{"compound": "ordered MoS₀.₅Se₁.₅", "space_group": "No. 10", "method": "DFT (LDA)", "remark": "doubtful: it includes the strain energy of another functional's geometry", "formation energy [eV/atom]": -0.82}
{"compound": "Ta₂NbVO₁₀", "space_group": "No. 6", "method": "DFT-PBEsol", "formation energy [eV/atom]": -2.71}
{"compound": "θ-Al2O3", "space_group": "C2/m", "method": "DFT-PBE", "remark": "doubtful: it includes the strain energy of another functional's geometry", "formation energy [eV/atom]": -2.99, "observed": "Al2O3 (phase not stated): formation enthalpy -1676 kJ/mol (298.15 K)"}
{"compound": "calcite-type scandium orthoborate", "space_group": "No. 167", "method": "DFT (LDA)", "formation energy [eV/atom]": -3.40}
{"compound": "Ca₂PbSnO₆", "space_group": "No. 12", "method": "LAK", "remark": "doubtful: it includes the strain energy of another functional's geometry", "formation energy [eV/atom]": -2.23}
{"compound": "CdHg₂Zn₃Se₆", "space_group": "No. 8", "method": "MACE-MPA-0 (machine-learned potential)", "formation energy [eV/atom]": -0.51}
{"compound": "LiCuAgTeS3I", "space_group": "P1", "method": "DFT-PBE", "formation energy [eV/atom]": -0.34}
{"compound": "Cd₂MgZn₃O₆", "space_group": "No. 1", "method": "DFT-PBEsol", "formation energy [eV/atom]": -1.49}
{"compound": "Cs₂PbGeI₆", "space_group": "No. 83", "method": "revPBE+D3(BJ)", "formation energy [eV/atom]": -1.42}
{"compound": "chalcopyrite AISe", "space_group": "No. 122", "method": "PW91", "formation energy [eV/atom]": -0.43, "observed": "formation enthalpy -241.8 kJ/mol"}
{"compound": "NaTl (sodium thallide)", "space_group": "No. 221", "method": "DFT-PBE", "formation energy [eV/atom]": -0.11, "observed": "NaTl (B32, Fd-3m): formation enthalpy -37.6 kJ/mol"}
{"compound": "MnNiTe₂", "space_group": "No. 160", "system": "2D sheet, layer number N = 1", "method": "rev-vdW-DF2", "formation energy [eV/atom]": -0.01}
{"compound": "ZrTiSe4", "space_group": "P2/m", "system": "sheet, 1 layer", "method": "PBE+D3(BJ)", "formation energy [eV/atom]": -1.09}
{"compound": "CoNi₄Cu", "space_group": "No. 8", "method": "MACE-MPA-0 (machine-learned potential)", "formation energy [eV/atom]": 0.03}
{"compound": "PdIn4", "space_group": "Ccce", "method": "DFT-PBEsol", "remark": "doubtful: it includes the strain energy of another functional's geometry", "formation energy [eV/atom]": -0.19}
{"compound": "ZrTaCN", "space_group": "No. 156", "method": "MACE-MPA-0 (machine-learned potential)", "formation energy [eV/atom]": -1.08}